ωB97X-D3(BJ) gives the transition state of the gas-phase reaction HfCpCl3 + HOSiH2OSiH2OH → Hf(OSiH2OSiH2OH)CpCl2 + HCl (singlet path; path: proton relay through the neighboring OH; second reactant: a molecular model of a pair of neighbouring silanols; surface modeled: silica) a r(Hf–Cl) for the bond being broken of 2.74 Å, a Hf-Cl Mayer bond order (breaking bond) of 0.47, a H-O distance (shorter breaking bond) of 1.29 Å, a H-O Mayer bond order (shorter breaking bond) of 0.34, a H-O distance (longer breaking bond) of 1.73 Å and a H-O Mayer bond order (longer breaking bond) of 0.09. ωB97X-D3(BJ) gives gaseous AlCl(OH)2⁺ (doublet, cation of: chlorodihydroxoaluminium) an interatomic distance d(Al-Cl) of 2.112 Å, a shortest center-to-ligand Al-O distance of 1.615 Å, a largest Al–O separation between centre and ligand of 1.733 Å, a narrowest Cl–Al–O angle of 80 degrees, a largest angle subtended at Al by Cl and O of 137 degrees and an O–Al–O angle of 143 degrees. ωB97X-D3(BJ) gives the TiF₄···(CH₃)₂NNH₂ reactant complex on the gas-phase protonolysis pathway to Ti(CH₃N(CH₃)NH)F₃ + HF (singlet state) a H-F bond distance (bond that forms during the reaction) of 2.19 Å and a MBO(H–F) for the bond formed during the reaction of 0.02. LAK on r²SCAN geometries gives an In atom (bonded to 5 O; 3.80 Å from the defect) at an O vacancy (charge 0; the missing O was bonded to 3 In; nearest metals In at 1.5 Å, In at 2.1 Å, In at 2.5 Å, Zn at 2.8 Å and Zn at 3.3 Å) in a-InGaZnO (In:Ga:Zn = 4:2:3) (remark: such values missed their lab check, which had only other elements; a learned potential made the glass) a quadrupole coupling constant C_Q of ¹¹⁵In of -229 MHz. optB88-vdW//rev-vdW-DF2 predicts that the reaction CH2C(CH)N* → CHC(CH)N* + H* on Si-terminated CoSi2(111) (remark: the same calculation in rev-vdW-DF2 missed its lab check) has an activation barrier relative to the adsorbed reactant of 1.17 eV. BEEF-vdW on rescaled rev-vdW-DF2 geometries gives Ta in place of one Al atom 5.3 Å below the Al-terminated Al3Ta(110) surface (remark: the same calculation in rev-vdW-DF2 missed its lab check on pure metals) an energy to replace one aluminum atom with tantalum using the elemental solids as reservoirs of 1.39 eV. LDA gives wurtzite AlN with Be on 8.33% of the cation sites and Ti on 8.33% of the cation sites (stress-free, one quasi-random Al40Be4Ti4N48 cell, single domain) (remark: not checked against measurements) a stiffness tensor element c11 of 372 GPa, a stiffness tensor element c12 of 146 GPa, a stiffness tensor element c13 of 124 GPa, a stiffness tensor element c33 of 315 GPa and a stiffness tensor element c44 of 109 GPa. PBEsol gives Ni₃Sn (space group Pmmn) (a < b setting) a lattice constant a of 4.2081 Å, a lattice parameter b of 5.2572 Å and a lattice parameter c of 4.4909 Å. HSE06 predicts that H interstitial near the amorphous Al₂O₃/amorphous InGa₃Zn₂O₈ interface (site in a-InGa₃Zn₂O₈ at 3.0 Å from interface no. 2, bound to 1 O in the +1 state and to 1 Ga plus 1 In in the -1 state) (remark: one site in one model) has a total spin magnetization in charge state -1 of 0.00 μB, a shortest bond length of the H atom, to Ga, charge state -1 of 1.536 Å and an IAO-based partial atomic charge on H at total charge -1 of -0.19 e. ωB97X-D3(BJ) gives gaseous In(N(CH3)2)Cl2 a permanent electric dipole moment (μ) of 2.94 D. B2GP-PLYP-D3(BJ)//ωB97X-D3(BJ) gives the gas-phase dissociative ionization e⁻ + Co(acac)3 → Co(acac)2⁺ + acac + 2 e⁻ (acac: acetylacetonato) (remark: not checked against measurements) a thermodynamic threshold (T = 0 K) of 9.46 eV. PBEsol ΔSCF on r²SCAN geometries predicts that a fluorine-on-nitrogen substitution in wurtzite GaN (space group P6₃mc) (charge 0, atom: N with 4 Ga at 1.91 to 1.97 Å, 3.4 Å from the defect) (remark: such values missed their lab check) has a N 1s binding energy shift with respect to the pristine bulk of 0.23 eV. a collision-limit estimate on CCSD(T)//PBE0-D3(BJ) gives the gas-phase reaction NiBr2 → NiBr + Br (remark: not checked against measurements; the program warned about an electronic state) an upper limit of log10 k∞ (k∞ in s⁻¹) at 200 °C of -16.4, an upper limit of log10 k∞ (k∞ in s⁻¹) at 300 °C of -10.6 and an upper limit of log10 k∞ (k∞ in s⁻¹) at 400 °C of -6.6. r²SCAN + Boltzmann transport with electron-phonon scattering predicts that NiAs-type ScTe (space group P6₃/mmc) (remark: this method missed its lab check on Hall coefficients for a constant mean free path; without dispersion, so weakly bound layers or chains may lie too far apart; so anisotropic that a polycrystal's value can lie far from the mean) has a weak-field ordinary Hall coefficient at 295 K with the magnetic field along the a axis of -2.03 ×10⁻¹⁰ m³/C, an ordinary weak-field Hall coefficient at 295 K with the field along the c axis (negative for electron-like carriers) of 7.06 ×10⁻¹⁰ m³/C, an ordinary Hall effect (OHE) coefficient averaged over orientations at 295 K (weak field, negative for electrons) of 0.997 ×10⁻¹⁰ m³/C and a μ_Hall (295 K, e-ph scattering only, from direction-averaged quantities) of 2.3 cm²/(V s). r²SCAN on r²SCAN+rVV10 geometries gives a Cl atom (in ClGa; bonded to Ga) of reacted GaCl3 (split into ClGa (on Ru) and 2 × Cl (on Ru)) on pristine ruthenium (0001) substrate (θ = 0.99 nm⁻²) (remark: other products may be lower; a charge-transfer final state, so the main line may lie higher) a Bader atomic charge q(Cl) in the core-hole final state, hole charge counted of 0.05 e and a Bader electrons gained by the adsorbate upon core-hole creation (overestimates the charge transfer) of 0.82. DD-PBE0 on r²SCAN+rVV10 geometries predicts that the perovskite compound SrTiO₃ ((001) film at +0.5% biaxial strain, space group Ima2) (remark: not checked against measurements; its symmetry isn't settled) has a calculated VBM–CBM gap of 3.49 eV. LC-ωPBE gives a Si_3≡C• defect near the interface of SiO₂ on the polar faces of 4H-SiC (0.8 Å into the 4H-SiC from interface 2, the C face, (000-1), of 4H-SiC against SiO2, total charge 0, reaction: C• + H2 → C-H + H) (remark: one path at one site in one model; the H2 is bound to the site; the released atom ends up bonded, not free; the same calculation in HSE06 missed its lab check) an energy of the final state relative to the initial state of -1.13 eV. r2SCAN predicts that a Ga atom (bonded to 5 O; 3.41 Å from the defect) at interstitial H (charge +1; as a hydroxyl; nearest metals Ga at 2.4 Å, Ga at 2.7 Å, In at 2.7 Å, Zn at 2.8 Å and Ga at 2.9 Å) in a-InGaZnO (In:Ga:Zn = 2:3:1) (remark: such values missed their lab check; a learned potential made the glass) has a ⁷¹Ga QCC (C_Q) of 17.8 MHz and an EFG asymmetry parameter η of 0.51. LAK on r²SCAN geometries gives an O atom (bonded to 1 In, 1 Ga and 1 Zn; to 1 In, 1 Ga and 2 Zn without the defect; 3.37 Å from the defect) at interstitial H (charge -1; as a hydroxyl; nearest metals Zn at 2.3 Å, Zn at 2.5 Å, Ga at 2.6 Å, Zn at 2.6 Å and Ga at 2.7 Å) in amorphous form of InGaZnO₄ (remark: such values missed their lab check; a learned potential made the glass; metals trap two of the electrons, and in HSE06 such forms are almost never as stable as charge +1) a C_Q(¹⁷O) of 4.76 MHz. HSE06 + one-dimensional multiphonon theory gives Sn on Hf's site next to a vacancy of O in monoclinic HfO2 (space group P21/c) (on the O site with 3 Hf neighbours at a mean 2.08 Å, net spin 1 μB at charge -1 and 0 μB at charge -2) (remark: such values missed their lab check badly, and real capture can be far faster) a direct nonradiative multiphonon electron capture cross section at T = 300 K, initial charge state -1 of 1.2e-16 cm², a direct nonradiative multiphonon electron capture cross section at T = 150 K, initial charge state -1 of 3.6e-17 cm², a direct nonradiative multiphonon electron capture cross section at T = 450 K, initial charge state -1 of 2e-16 cm², a direct multiphonon rate coefficient for electron capture at T = 300 K into the defect with initial charge q = -1 of 1.2e-09 cm³/s and a local Arrhenius activation energy of the electron-capture cross-section σ_n at about 300 K, trap charge -1 before capture of 0.04 eV. ωB97M-V//ωB97X-D3(BJ) predicts that gaseous Ir(NH2)2 (name: diamidoiridium) has an Ir 5d character of the orbital vacated on vertical ionization of 49 %, an Ir 6s character of the orbital vacated on vertical ionization of 42 %, a N 2p character of the orbital vacated on vertical ionization of 9 % and an RMS radius of the orbital vacated by vertical ionization of 1.4 Å. r2SCAN gives chlorine substituted for nickel at the coincidence-site-lattice (CSL) interface of NiAl(110) and Ru(0001) (one impurity atom per 0.93 nm², near-coincidence match of 8:15 surface cells, in-plane rotation 30°, misfit accommodated by straining the ruthenium -0.2% and -2.2%) (remark: not checked against measurements; an idealized interface, with no sites tried inside the Ru) a solute segregation energy to the energetically preferred site from a substitutional site in bulk NiAl (negative if bound) of -1.84 eV. ωB97X-D3(BJ) gives gaseous BCl3(NHMe2)⁻ (doublet, in loosely held pieces, anion of: trichloro(dimethylamine)boron) (remark: the ion is at best metastable) a Hirshfeld charge of the boron atom of -0.08 e, a Hirshfeld atomic charge of each Cl of -0.26 e, a Hirshfeld spin density on B of 0.58 and an integrated spin density on each Cl atom (Hirshfeld partitioning) of 0.11. PBE0-D3(BJ)/SMD//B3LYP-D4 predicts that the aqueous cleavage of the Si-O bond of Si(OH)2F-OSiH3 (a cluster model of SiO2) by HF (3 further explicit waters, etchant at 1 mol/L, associative path) (remark: this method missed its lab check) has a Gibbs free energy of association of the separated reactants into the reactant complex at 25 °C of 11.5 kJ mol⁻¹, a Gibbs free energy of the first transition state (Si-F bond formation and 2 H transfers) relative to the separated reactants at 25 °C of 42.5 kJ mol⁻¹, a Gibbs free energy at 25 °C of adduct intermediate Int1 referenced to the infinitely separated reactants of 28.2 kJ mol⁻¹, a free energy of intermediate 2 (an adduct) with respect to the isolated reactants at 25 °C of 36.5 kJ mol⁻¹, a TS3 free energy vs. free reactants (Si-O bond rupture, 25 °C) of 45.0 kJ mol⁻¹ and a Gibbs free energy of the product complex relative to the separated reactants at 25 °C of 12.0 kJ mol⁻¹. r²SCAN on HSE06 geometries predicts that a titanium–hydrogen defect pair (Ti_Si–Hᵢ) in beta-Si₃N₄ (space group P6₃/m) (charge 0, spin 1/2, about Cs symmetry, nucleus: Ti with 5 N at 1.91 to 2.54 Å and 1 H at 2.32 Å, part of the defect and with the most spin) (remark: not checked against measurements) has a ⁴⁷Ti QCC of 53.3 MHz. rev-vdW-DF2//r²SCAN+rVV10 predicts that tricarbonyl(2,3-dimethylbutadiene)ruthenium adsorbed on hydroxylated α-Al2O3(0001), with 15.3 bridging OH per nm² (non-dissociative adsorption, θ = 0.73 nm⁻²) (remark: not checked against measurements) has an adsorbate binding energy E_b (more negative = stronger binding) of -0.64 eV. r²SCAN+rVV10 predicts that AsH2(tBu) adsorbed on bare Cu(111) (non-dissociative adsorption, θ = 1.14 nm⁻²) has a deformation energy of the substrate of 0.03 eV, a molecular deformation energy on adsorption of 0.06 eV, an interaction energy between the distorted adsorbate and distorted surface of -1.33 eV and a nonlocal dispersion component of E_ads of -0.47 eV. HSE06 predicts that a gallium-on-aluminum substitution in Al₇BN₈ (space group Cm) (chemically ordered alloy, 4b site, 4 N neighbors, mean bond length 1.90 Å) (remark: this charge state isn't settled) has a nearest-neighbor Ga-N distance (charge state +2) of 1.84 Å, a displacement of Ga from the lattice site in charge state +2 of 0.19 Å, a nearest-neighbor Ga-N distance (charge state 0) of 1.90 Å, a displacement of Ga from the lattice site in charge state 0 of 0.01 Å, a nearest-neighbor Ga-N distance (charge state -2) of 1.90 Å and a displacement of Ga from the lattice site in charge state -2 of 0.02 Å. r2SCAN predicts that a Ga atom (bonded to 4 O; 2.40 Å from the defect) at interstitial H (charge +1; as a hydroxyl; nearest metals Ga at 2.4 Å, Ga at 2.7 Å, In at 2.8 Å, Ga at 3.1 Å and Ga at 3.4 Å) in a-InGaZnO (In:Ga:Zn = 3:2:1) (remark: not checked against measurements; a learned potential made the glass; without the cell's charged background, about 0.2 eV higher per unit of positive charge; with the core hole its sign may differ) has an initial-state Ga 1s core-level binding energy shift relative to the Ga average in the defect-free film of 0.10 eV and a Ga 1s binding energy shift in the initial-state approximation, relative to the same atom without the defect of 0.14 eV. PBEsol + defect scattering theory predicts that Nb on Al's site in Nb3Al (space group Pm-3n) (remark: not checked against measurements; the lattice has imaginary phonons in one or more functionals) has a specific residual resistivity (dilute limit) of 17.7 μΩ cm per at.%. rev-vdW-DF2 gives AlCl₄(ads) → AlCl₃(ads) + Cl(ads) on Al-terminated RuAl(100) an Al–Cl distance in the transition state, breaking bond of 3.50 Å, an imaginary frequency of the transition state (magnitude, rigid slab) of 43 cm⁻¹, a net charge on the adsorbate at the saddle point (Bader partitioning) of -1.31 e and a zero-point energy contribution to the forward activation barrier of -0.01 eV. r2SCAN gives an O atom (bonded to 1 In and 3 Zn; to 1 In and 2 Zn without the defect; 3.33 Å from the defect) at interstitial H (charge -1; as a hydroxyl; nearest metals Zn at 2.3 Å, Zn at 2.3 Å, Zn at 2.4 Å, Zn at 2.5 Å and Zn at 2.7 Å) in amorphous In-Zn-O with In:Zn = 1:3 (remark: such values missed their lab check; a learned potential made the glass; it may ionize in a larger cell; metals trap two of the electrons, and in HSE06 such forms are almost never as stable as charge +1; includes a lasting rearrangement of the glass) a C_Q(¹⁷O) of -3.14 MHz and an EFG asymmetry parameter η of 0.27.